DFT results

formula & space group & system & theory & refractive index n at 589 nm with electron-hole interaction & expt. \\
\hline
trigonal AlBN$_2$ & P3m1 & P = 6 GPa & HSE06+BSE & 2.259 & - \\
monoclinic BeS$_2$Zn & Cm & - & HSE06+BSE & 2.511 & - \\
AlN & Fm-3m & +0.5% biaxial strain in the (001) plane & HSE06+BSE & 2.392 & unstrained AlN (P63mc): refractive index = 2.2 \\
orthorhombic BiO$_3$Sb & Pna2$_1$ & - & HSE06+BSE & 2.479 & - \\
trigonal AlB$_2$N$_3$ & P3m1 & - & HSE06+BSE & 2.213 & - \\
tetragonal LuNaO$_2$ & I4$_1$/amd & constrained to the NaYO$_2$ lattice & HSE06+BSE & 2.013 & - \\
tetragonal ordered Mg$_{0.5}$Zn$_{0.5}$SiN$_2$ & I$\bar{4}$ & - & HSE06+BSE & 2.209 & - \\
tetragonal ordered Mg$_{0.25}$Cd$_{0.25}$Zn$_{0.5}$O & I$\bar{4}$m2 & biaxially strained by +3% in the (001) plane & HSE06+BSE & 2.223 & - \\
orthorhombic AlBaGaSe$_4$ & Ama2 & +3% uniaxial strain parallel to [001] & HSE06+BSE & 2.531 & - \\
trigonal AlCNSi & P3m1 & -1.6% uniaxial strain parallel to [11$\bar{2}$0] & HSE06+BSE & 2.497 & - \\
orthorhombic Mg$_2$O$_3$Zn & Immm & +3.6% [010]/[100] shear strain & HSE06+BSE & 1.964 & - \\
MgZnO2 & P-3m1 & at 20 GPa & HSE06+BSE & 1.897 & - \\
monoclinic AgS$_2$Y & P2/m & - & HSE06+BSE & 2.819 & - \\
cubic C & Fd$\bar{3}$m & - & HSE06+BSE & 2.504 & refractive index = 2.417 (diamond, average index) \\
monoclinic O$_4$SbSc & P2$_1$/c & - & HSE06+BSE & 2.060 & - \\
Li3Sb & Fm-3m & - & G0W0+BSE & 3.707 & - \\
orthorhombic O$_3$ScY & Imma & - & HSE06+BSE & 2.179 & - \\
hexagonal Br$_2$HY & P6$_3$/mmc & - & G0W0+BSE & 2.156 & - \\
trigonal BrClH$_2$O$_2$Pb$_2$ & P3m1 & - & HSE06+BSE & 2.443 & - \\
tetragonal AlMg$_2$NaTe$_4$ & I$\bar{4}$2m & P = 1.5 GPa & HSE06+BSE & 2.764 & - \\
rhombohedral perovskite AlBiO$_3$ & - & biaxially strained by +2.4% in the (11$\bar{2}$0) plane & HSE06+BSE & 2.481 & - \\
trigonal S$_3$Y$_2$ & P$\bar{3}$m1 & - & G0W0+BSE & 2.755 & S3Y2 (P21/m): refractive index = 2.61 (at 589 nm) \\
orthorhombic BrH$_4$ILi$_2$O$_2$ & Pmm2 & -1% uniaxial strain parallel to [001] & G0W0+BSE & 1.814 & - \\
cubic AlO$_6$Pb$_2$Ta & Fm$\bar{3}$m & - & G0W0+BSE & 2.745 & - \\